[DFT (r2SCAN)] MoCr4Ir (space group F-43m): ε_2^inter(3 eV) = 22, ε_2^inter(5 eV) = 14
[DFT (r2SCAN)] Ti3Fe2Ni (space group P4/mmm): ε_2^inter(0.5 eV) = 31, ε_2^inter(0.75 eV) = 31, ε_2^inter(1 eV) = 29, ε_2^inter(1.25 eV) = 25, ε_2^inter(1.5 eV) = 23, ε_2^inter(2 eV) = 20
[DFT (r2SCAN)] Mg2Co5GaB2 (space group P4/mbm): ε_2^inter(0.5 eV) = 57, ε_2^inter(0.75 eV) = 25, ε_2^inter(1 eV) = 24, ε_2^inter(1.25 eV) = 20, ε_2^inter(1.5 eV) = 22, ε_2^inter(2 eV) = 16
[DFT (r2SCAN)] Sc4RhPd2Ag (space group R-3m): ε_2^inter(3 eV) = 5.6, ε_2^inter(5 eV) = 11
[DFT (r2SCAN)] CaMgZn2Al (space group I-4m2): ε_2^inter(3 eV) = 11, ε_2^inter(5 eV) = 3.8
[DFT (r2SCAN)] CaRuGa5 (space group P4/mmm): ε_2^inter(3 eV) = 15, ε_2^inter(5 eV) = 6.4
[DFT (r2SCAN)] Hf2TiZnN (space group P4/mmm): ε_2^inter(3 eV) = 18, ε_2^inter(5 eV) = 6.8
[DFT (r2SCAN)] Au8In3Ge2 (space group C2/m): ε_2^inter(3 eV) = 8.1, ε_2^inter(5 eV) = 5.0
[r2SCAN+rVV10] FrKPo4 (space group P4/mmm): ε_2^inter(3 eV) = 0.18, ε_2^inter(5 eV) = 3.4
[DFT (r2SCAN)] V6RhSi (space group Pm-3): ε_2^inter(3 eV) = 19, ε_2^inter(5 eV) = 10
[DFT (r2SCAN)] Hf3RhCu2Al3 (space group P-62m): ε_2^inter(0.5 eV) = 40, ε_2^inter(0.75 eV) = 32, ε_2^inter(1 eV) = 29, ε_2^inter(1.25 eV) = 30, ε_2^inter(1.5 eV) = 23, ε_2^inter(2 eV) = 19
[DFT (r2SCAN)] Nb12Sn3Ge (space group Pmmm): ε_2^inter(0.5 eV) = 85, ε_2^inter(0.75 eV) = 53, ε_2^inter(1 eV) = 36, ε_2^inter(1.25 eV) = 38, ε_2^inter(1.5 eV) = 35, ε_2^inter(2 eV) = 25
[DFT (r2SCAN)] ZrIr3 (space group P6_3/mmc): ε_2^inter(3 eV) = 24, ε_2^inter(5 eV) = 14
[DFT (r2SCAN)] CaY2Rh9 (space group R-3m): ε_2^inter(3 eV) = 15, ε_2^inter(5 eV) = 6.0
[DFT (r2SCAN)] Nb4CoSi (space group P4/mcc): ε_2^inter(3 eV) = 20, ε_2^inter(5 eV) = 11
[DFT (r2SCAN)] CaCu2Si2 (space group P4/nmm): ε_2^inter(0.5 eV) = 50, ε_2^inter(0.75 eV) = 26, ε_2^inter(1 eV) = 19, ε_2^inter(1.25 eV) = 15, ε_2^inter(1.5 eV) = 13, ε_2^inter(2 eV) = 12
[DFT (r2SCAN)] α-moly disilicide (space group I4/mmm): ε_2^inter(0.5 eV) = 2.2, ε_2^inter(0.75 eV) = 2.9, ε_2^inter(1 eV) = 3.5, ε_2^inter(1.25 eV) = 5.1, ε_2^inter(1.5 eV) = 6.2, ε_2^inter(2 eV) = 6.9
[r2SCAN+rVV10] Mg6RhBi2 (space group Immm): ε_2^inter(0.5 eV) = 48, ε_2^inter(0.75 eV) = 20, ε_2^inter(1 eV) = 10, ε_2^inter(1.25 eV) = 9.9, ε_2^inter(1.5 eV) = 12, ε_2^inter(2 eV) = 10
[DFT (r2SCAN)] BaPtCd2 (space group Cmcm): ε_2^inter(0.5 eV) = 37, ε_2^inter(0.75 eV) = 35, ε_2^inter(1 eV) = 33, ε_2^inter(1.25 eV) = 22, ε_2^inter(1.5 eV) = 15, ε_2^inter(2 eV) = 17
[DFT (r2SCAN)] AgIn3Sn2S8 (space group R3m): ε_2^inter(3 eV) = 4.5, ε_2^inter(5 eV) = 10
[DFT (r2SCAN)] YAg2Al2 (space group I4/mmm): ε_2^inter(0.5 eV) = 47, ε_2^inter(0.75 eV) = 33, ε_2^inter(1 eV) = 28, ε_2^inter(1.25 eV) = 15, ε_2^inter(1.5 eV) = 11, ε_2^inter(2 eV) = 6.8
[DFT (r2SCAN)] Cu2Au8Zn (space group C2/m): ε_2^inter(0.5 eV) = 68, ε_2^inter(0.75 eV) = 29, ε_2^inter(1 eV) = 11, ε_2^inter(1.25 eV) = 5.9, ε_2^inter(1.5 eV) = 3.8, ε_2^inter(2 eV) = 5.1
[r2SCAN+rVV10] CoPt2Te6 (space group P-31m): ε_2^inter(3 eV) = 13, ε_2^inter(5 eV) = 6.6
[DFT (r2SCAN)] BaRh2Sb2 (space group P4/nmm): ε_2^inter(3 eV) = 5.7, ε_2^inter(5 eV) = 8.5